DFT results

Q: What does PET-OMat-S (machine-learned potential) give for a neutral S vacancy (site 6 of 6) in PbCdS2 [P1] (24-atom cell, from the pure elements)?
A: The formation energy is 1.8 eV.

Task: estimate the LDA result for a neutral Cd vacancy (next to 2 S and 2 Se) in Cd3Zn2S3Se2 [Imm2] (30-atom cell, from the pure elements) (remark: doubtful: it includes the strain energy of another functional's geometry).
Answer: formation energy 3.3 eV

Q: What does BEEF-vdW give for the neutral point defect V(Cu) in Ir3Cu [C2/m, #12] (36-atom cell, Ir-rich) (remark: doubtful: it includes the strain energy of another functional's geometry)?
A: The formation energy is 1.4 eV.

Task: estimate the r2SCAN result for the neutral point defect V(Ca) in CaAsP2 [P-1, #2] (32-atom cell, from the pure elements).
Answer: formation energy 4.0 eV

Task: estimate the r2SCAN+rVV10 result for the neutral point defect V(Mg) (site 3 of 3) in SrMg5Y4 [P4/mmm, #123] (40-atom cell, from the pure elements).
Answer: formation energy 1.8 eV

Task: estimate the r2SCAN result for the neutral point defect V(Cu) in Ca3Cu2Ni2As4 [P-3m1, #164] (33-atom cell, from the pure elements).
Answer: formation energy 0.5 eV

Task: estimate the MS-PBEl result for a neutral N interstitial in FePd7 [Fm-3m] (32-atom cell, Fe-rich) (remark: doubtful: it includes the strain energy of another functional's geometry).
Answer: formation energy -2.7 eV

Q: What does N12 give for the neutral point defect Ca(Pt) (8-fold site) in Ca4Pt3Ag [R-3m, #166] (32-atom cell, from the pure elements) (remark: doubtful: it includes the strain energy of another functional's geometry)?
A: The formation energy is 2.2 eV.

Q: What does HSE06 give for the neutral point defect V(H) in BaMgAsH [P4/nmm, #129] (32-atom cell, from the pure elements) (remark: doubtful: it includes the strain energy of another functional's geometry)?
A: The formation energy is 1.2 eV.

Task: estimate the SevenNet-0 (machine-learned potential) result for the neutral point defect Rb(i) in RbGeSbBr6 [P312, #149] (27-atom cell, from the pure elements) (remark: doubtful: the cell's symmetry or starting geometry may have kept it from a lower structure).
Answer: formation energy -2.3 eV

Task: estimate the LDA result for a neutral Mg-on-Ag antisite in BaMg6Ag2 [P4/mmm] (36-atom cell, from the pure elements) (remark: doubtful: it includes the strain energy of another functional's geometry).
Answer: formation energy 0.3 eV

Task: estimate the PBEsol result for the neutral point defect V(Mo) in Ta2W2MoN5 [P-6m2, #187] (40-atom cell, from the pure elements).
Answer: formation energy -1.1 eV

Task: estimate the PBEsol result for the neutral point defect Te(Se) in a sheet of ordered Zr0.5Ti0.5SeTe (36-atom cell, from the pure elements).
Answer: formation energy 0.7 eV

Task: estimate the r2SCAN result for the neutral point defect V(Al) (next to 6 Al and 6 Ti) in Ti3TaAl2N2 [P3m1, #156] (32-atom cell, from the pure elements).
Answer: formation energy 3.4 eV

Task: estimate the r2SCAN result for a neutral Al-on-In antisite (site 1 of 3) in In3Ga3AlSb7 [P1] (28-atom cell, from the pure elements).
Answer: formation energy -0.1 eV

Task: estimate the PET-OMat-S (machine-learned potential) result for the neutral point defect v(V) (site 1 of 2) in V2HfTa2C5 [R3m, #160] (40-atom cell, from the pure elements).
Answer: formation energy 4.4 eV

Task: estimate the PBEsol result for a neutral O interstitial in Sc3Ir2Sn [P4/mmm] (24-atom cell, from the pure elements).
Answer: formation energy -3.3 eV

Task: estimate the r2SCAN+rVV10 result for the neutral point defect Bi(Sb) (site 2 of 2) in Bi4Sb2SeTe8 [P3m1, #156] (45-atom cell, from the pure elements) (remark: doubtful: it includes the strain energy of another functional's geometry).
Answer: formation energy -0.4 eV

Task: estimate the SCAN result for a neutral Ne interstitial in BaOsTeO6 [P312] (27-atom cell, from the pure elements) (remark: doubtful: it includes the strain energy of another functional's geometry).
Answer: formation energy 0.7 eV

Q: What does MACE-MPA-0 (machine-learned potential) give for a neutral O interstitial in Nb2PtSi2 [C2/m] (30-atom cell, from the pure elements)?
A: The formation energy is -1.4 eV.

Task: estimate the r2SCAN+SOC result for a neutral Ti vacancy in TiTa3 [P4/mmm] (32-atom cell, Ti-rich) (remark: doubtful: it includes the strain energy of another functional's geometry).
Answer: formation energy 2.3 eV

Task: estimate the HSE06 result for the neutral point defect Hg(Ba) in RbBaHgBi [F-43m, #216] (32-atom cell, from the pure elements) (remark: doubtful: it includes the strain energy of another functional's geometry).
Answer: formation energy 2.5 eV

Q: What does HSE06 give for a neutral Bi vacancy in Ti5InBi2 [C2/c] (32-atom cell, from the pure elements) (remark: doubtful: it includes the strain energy of another functional's geometry)?
A: The formation energy is 1.9 eV.

Task: estimate the PBEsol result for the neutral point defect Sc(Sn) (next to 4 Sc and 8 Sn) in LaScSn6 [P4/mmm, #123] (32-atom cell, from the pure elements) (remark: doubtful).
Answer: formation energy -1.2 eV